Simulation summary

When In₂Ga₃P₂Sb₃ [R3m, No. 160] is calculated with TM, the calculated VBM–CBM gap is 0.0 eV. When TiIr [Cmmm] is calculated with PBEsol+SOC, the DOS within ~0.4 eV of E_F is 0.783 states/eV per atom. We ran DFT-LDA on RuRh₄Al₅ [P4/m, No. 83] and found that its DOS within ~0.2 eV of E_F is 0.163 states/eV per atom. We ran r2SCAN+D3(BJ) on La₂IrNi [R3m, No. 160] and found that its formation energy from the elements is -0.4 eV per atom. When 8H-SiC [P63mc] (at 5 GPa) is calculated with r²SCAN, the a-axis lattice constant is 3.057 Å, the c-axis lattice parameter is 19.99 Å, the crystal density is 3.293 g/cm³, the ⟨d_NN⟩ is 1.872 Å, the minimum first-shell distance around Si is 1.871 Å and the distance from Si to its farthest first-shell neighbor is 1.879 Å. In the lab, SiC (8H, P63mc) at ambient pressure shows a = 3.079, c = 20.147 Å. In the lab, SiC (hexagonal, P63mc) at ambient pressure shows a density of 3.17 g/cm³ (single crystal). When TlCuS [P4/nmm] (on the lattice of TlCuSe) is calculated with r2SCAN+rVV10, the ⟨d_NN⟩ is 2.653 Å and the average of the 4 shortest interatomic distances from the S site is 2.412 Å. We ran WC on Zr2TaC2 [C2/c] (remark: doubtful: it includes the strain energy of another functional's geometry) and found that its formation energy from the elements is -0.8 eV per atom. We ran r²SCAN on Ga₃PO₇ [R3m, No. 160] and found that its highest Gamma-point phonon wavenumber of the calculated cell is 1137 1/cm.